crystal & symmetry & system & method & remark & result \\
\hline
alpha-quartz SiO$_{2}$ & P3$_{2}$21 & (Ga$_\text{Si}$ + N$_\text{O}$) complex, charge -1, C1 symmetry, local vibrational mode: the only one, mainly a stretch of Si-N, in a phonon gap & HSE06 at r2SCAN's lattice & its lab check passed, but had no case like this & wave number within the harmonic approximation 1004 cm-1 \\
ZnO & - & (Ag$_\text{Zn}$ + H$_\text{i}$) complex, charge 0, Cs symmetry, local vibrational mode: the 3rd highest of 4, a bend or wag of H across its bond to O & r²SCAN & - & wave number within the harmonic approximation 720 cm-1; harmonic vibrational frequency with ¹⁸O substituted for ¹⁶O at an O site 0.98 Å from the defect H atom 716 cm-1 \\
hydroxylated monoclinic ZrO$_{2}$(-111) slab carrying 4.5 bridging OH groups per square nanometer & - & band of the bend of OH bonded to two Zr (the 4th highest in wavenumber of 4 such; one mode per cell) at the reacting site after the step O-H* + MoO2Cl2 → O-MoO2Cl* + HCl, cell covering 1.3 square nanometres & PBEsol & such values missed their lab check in r2SCAN+rVV10; the product may have lower forms & wave number (harmonic) 592 cm-1 \\
amorphous Si3N4 with 4.3 NH2 and 4.3 NH per nm² & - & band of the N-H stretch of NH bonded to two Si (2 modes per cell), 1.2 nm² cell & r2SCAN+rVV10 & such values missed their lab check in r2SCAN+rVV10; one small patch, and a learned potential made the glass & intensity-weighted band centre (harmonic) 3554 cm-1; anharmonic frequency (Morse estimate) 3394 cm-1; harmonic wavenumber with deuterium substituted for hydrogen 2600 cm-1 \\
H-covered Si(001)-2×1 & - & band of the twist of GeH2 bonded to two Si (mixed with the wag of GeH2 bonded to two Si; 2 modes per cell) at the reacting site before the step H* + H* → H2(g) (with one atom from each of two neighbouring top atoms that aren't dimerised (GeH-H and GeH-H); each site atom also has an outer H), 2.4 nm² cell & r2SCAN+rVV10 & - & intensity-weighted band centre (harmonic) 573 cm-1; harmonic wavenumber with deuterium substituted for hydrogen 406 cm-1 \\
4H-SiC & - & (C$_\text{i}$ + H$_\text{i}$) complex, 4H polytype, charge +1, Cs symmetry, local vibrational mode: the 5th highest of 6, mostly of atoms other than the defect's H and C & r²SCAN & may lie within the host's longitudinal optical band & wave number within the harmonic approximation 968 cm-1 \\
alpha-Al$_{2}$O$_{3}$ & - & (C$_\text{Al}$ + O$_\text{i}$) complex, charge -3, C1 symmetry, local vibrational mode: the highest of 3, shared by the defect's O and C & PBEsol at r2SCAN's lattice & its lab check passed, but had no case like this & wave number within the harmonic approximation 1617 cm-1 \\
GaN & - & (F$_\text{i}$ + H$_\text{i}$) complex, charge 0, Cs symmetry, local vibrational mode: the highest of 8, mainly a stretch of N-H & PBEsol at r2SCAN's lattice & - & wave number within the harmonic approximation 3430 cm-1 \\
AlN(10-10), with one NH2 on each top Al and one H on each top N & - & band of the bend of NH bonded to three Al (12 modes per cell), 0.9 nm² cell & PBEsol & - & intensity-weighted band centre (harmonic) 953 cm-1 \\
otherwise H-saturated Ge(110) surface & - & band of the Ge-Si stretch of SiH3 bonded to Ge (one mode per cell) at the reacting site before the step SiH3* → SiH* + H2(g) (at two bonded surface atoms (Ge-SiH3 and Ge-H)), cell covering 1.4 square nanometres & rev-vdW-DF2 & - & wave number (harmonic) 325 cm-1 \\
H-passivated diamond(111) with a single H on each top-layer C & - & band of the skeletal bend at Mo bonded to C, Cl and two O (mixed with the Mo-Cl stretch of Cl bonded to Mo; one mode per cell) at the reacting site after the step C-H* + MoO2Cl2 → C-MoO2Cl* + HCl, cell covering 0.9 square nanometres & PBEsol & the product may have lower forms; less sure, as it couples to atoms that were held & wave number (harmonic) 347 cm-1 \\
monoclinic HfO2 & P21/c & C on O's site next to interstitial H, charge +3, at a 3-fold site of O, C1 symmetry, local vibrational mode: the 3rd highest of 5, a bend or wag of H across its bond to C & r²SCAN & - & wave number within the harmonic approximation 1174 cm-1; harmonic frequency with ¹³C substituted for ¹²C at the defect C atom 1169 cm-1; harmonic vibrational frequency with ¹⁸O substituted for ¹⁶O at an O site 1.45 Å from the defect C atom 1170 cm-1 \\
gaseous AuF2⁺ & - & triplet, cation of: gold difluoride & ωB97X-D3(BJ) & - & harmonic frequency 1 of 4 (lowest to highest) 100 cm-1; harmonic frequency 2 of 4 (lowest to highest) 132 cm-1; harmonic frequency 3 of 4 (lowest to highest) 671 cm-1; harmonic frequency 4 of 4 (lowest to highest) 683 cm-1 \\
zinc-blende SiGe & F-43m & interstitial H next to interstitial H, an ordered alloy, charge 0, C2v symmetry, local vibrational mode: the 2nd highest of 4, mainly a rattling of the whole H2 molecule & r²SCAN & - & wave number within the harmonic approximation 699 cm-1; harmonic mode frequency ω (64-site supercell, Brillouin zone sampled at one point) 726 cm-1; harmonic frequency with both H atoms of the defect replaced by D 503 cm-1 \\
cubic CaF$_{2}$ & - & (O$_\text{F}$ + V$_\text{F}$) complex, charge 0, C2v symmetry, local vibrational mode: the highest of 3 & PBEsol at r2SCAN's lattice & - & wave number within the harmonic approximation 492 cm-1 \\
c-In$_{2}$O$_{3}$ & - & (Al$_\text{In}$ + C$_\text{O}$) complex, charge +2, C1 symmetry, local vibrational mode: the 3rd highest of 7 & PBEsol at r2SCAN's lattice & its lab check passed, but had no case like this; the structure may be metastable in r2SCAN & wave number within the harmonic approximation 793 cm-1 \\
gaseous AsF3⁻ & - & doublet, anion of: arsenic trifluoride & ωB97X-D3(BJ) & - & harmonic frequency 1 of 6 (lowest to highest) 88 cm-1; harmonic frequency 2 of 6 (lowest to highest) 206 cm-1; harmonic frequency 3 of 6 (lowest to highest) 315 cm-1; harmonic frequency 4 of 6 (lowest to highest) 411 cm-1; harmonic frequency 5 of 6 (lowest to highest) 428 cm-1; harmonic frequency 6 of 6 (lowest to highest) 631 cm-1 \\
gaseous TaH2F⁻ & - & quartet, anion of: fluorodihydridotantalum & ωB97X-D3(BJ) & a ground state's spin is unsure & harmonic frequency 1 of 6 (lowest to highest) 240 cm-1; harmonic frequency 2 of 6 (lowest to highest) 346 cm-1; harmonic frequency 3 of 6 (lowest to highest) 407 cm-1; harmonic frequency 4 of 6 (lowest to highest) 547 cm-1; harmonic frequency 5 of 6 (lowest to highest) 1570 cm-1; harmonic frequency 6 of 6 (lowest to highest) 1617 cm-1 \\